DFT results

LC-ωPBE-D3(BJ)/SMD//B3LYP-D4 run on the aqueous cleavage of the Si-F bond of Si(SiH3)3-F (a cluster model of silicon after a halogen's etch) by OH⁻, 2 further explicit waters, etchant at 1 mol/L, associative path (remark: this method missed its lab check; rough, as its top isn't a saddle) finished: largest free energy barrier at 25 °C measured from the reactants or any preceding minimum = 35.9 kJ mol⁻¹, decadic logarithm of the Eyring–Polanyi rate per bond in s⁻¹ at 25 °C with etchant at 1 mol dm⁻³ = 6.5
ωB97M-V/C-PCM//B3LYP-D4 run on Ge-Si bond breaking by OH⁻(aq) in SiGe modeled as a Ge(OH)₃-SiH₃ cluster, 1 M etchant, 3 more waters treated explicitly, associative channel (remark: this method missed its lab check; ωB97M-V's barriers for Ge and SiGe are far above those from measured etch rates) finished: largest free energy barrier at 25 °C measured from the reactants or any preceding minimum = 70.6 kJ mol⁻¹, decadic logarithm of the Eyring–Polanyi rate per bond in s⁻¹ at 25 °C with etchant at 1 mol dm⁻³ = 0.4
r2SCAN-D4/SMD//B3LYP-D4 run on breaking of the Si-N bond by HF₂⁻(aq) in SiN_x modeled as the cluster Si(NH₂)₂F-NHSiH₃, explicit solvation by 4 further H2O, 1 mol dm⁻³ etchant, associative mechanism as an alternative to the lowest route found (remark: this method missed its lab check; ωB97M-V's Si-N barriers are far below those from measured etch rates) finished: largest free energy barrier at 25 °C measured from the reactants or any preceding minimum = 47.3 kJ mol⁻¹
ωB97M-V/SMD//B3LYP-D4 run on reaction of water with Si(OH)₃–CH₂SiH₃ (model compound for SiC or SiCO) that cleaves the Si–C linkage in aqueous solution, 2 further explicit waters, in pure water, a second alternative to the lowest path found, dissociative path (remark: this method missed its lab check) finished: largest free energy barrier at 25 °C measured from the reactants or any preceding minimum = 210.9 kJ mol⁻¹
ωB97M-V/SMD//B3LYP-D4 run on HF-induced splitting of TaO(OH)₂-OTaO(OH)₂ (Ta₂O₅ model cluster) at its Ta–O bond with H₃O⁺ as co-reactant under aqueous conditions, +3 explicit H2O, 1 M etchant in already associated form, alternative to the lowest route found, entering ligand binds the metal first (remark: this method missed its lab check; the metal has fewer neighbors than in many solids, so may react far more easily than its film; the metal may hold too few waters; ωB97M-V's barriers on metals are below measured ones; forms with a further bridge, which can be much lower, were left out) finished: largest free energy barrier at 25 °C measured from the reactants or any preceding minimum = 77.7 kJ mol⁻¹
ωB97M-V/SMD//B3LYP-D4 run on aqueous cleavage of the Ti-N bond of Ti(OOH)(OH)2-NHTi(OH)3 (a cluster model of titanium nitride in peroxide) by HF with H3O⁺, pathway with the new ligand coordinating to the metal first, 3 additional explicit waters, preformed etchant complex at 1 mol/L (remark: this method missed its lab check; rough, as its top isn't a saddle; the metal has fewer neighbors than in many solids, so may react far more easily than its film; the metal may hold too few waters; ωB97M-V's barriers on metals are below measured ones; forms with a further bridge, which can be much lower, were left out) finished: largest free energy barrier at 25 °C measured from the reactants or any preceding minimum = 28.4 kJ mol⁻¹, log10 of the pseudo-first-order Eyring rate constant per bond in s⁻¹ at 25 °C and 1 mol/L preassociated etchant = 7.8
r2SCAN-D4/SMD//B3LYP-D4 run on the aqueous cleavage of the Si-O bond of SiF3-OSiH3 (a cluster model of SiO2) by HF, 3 further explicit waters, etchant at 1 mol/L, associative path (remark: this method missed its lab check) finished: largest free energy barrier at 25 °C measured from the reactants or any preceding minimum = 28.6 kJ mol⁻¹, decadic logarithm of the Eyring–Polanyi rate per bond in s⁻¹ at 25 °C with etchant at 1 mol dm⁻³ = 7.8
r2SCAN-D4/SMD//B3LYP-D4 run on neutral Al–O bond hydrolysis in Al(OH)F(H₂O)–OAl(OH)₂(H₂O) (Al₂O₃ cluster model) in water, hydrolysis in pure water, 3 additional explicit water molecules (remark: this method missed its lab check; the metal has fewer neighbors than in many solids, so may react far more easily than its film; the metal may hold too few waters; ωB97M-V's barriers on metals are below measured ones; forms with a further bridge, which can be much lower, were left out) finished: largest free energy barrier at 25 °C measured from the reactants or any preceding minimum = 35.5 kJ mol⁻¹, common logarithm of the transition-state theory (TST) rate per bond per second in pure water at 25 °C = 6.6